Computed values

HISS predicts that a Bi_Te (q = 0) center (site 2 of 5) in monoclinic Bi₃SbSTe₅ (space group Cm, #8) (30-atom cell) (remark: doubtful) has a total spin magnetic moment of the cell of 0.500 μB and a largest local spin magnetic moment μ_spin of 0.145 μB.
DFT (PBEsol) gives a Be_Ni center in spinel nickel orthogermanate (1 in 8) a total spin magnetic moment of the cell of 14 μB and a largest local spin magnetic moment μ_spin of 1.558 μB.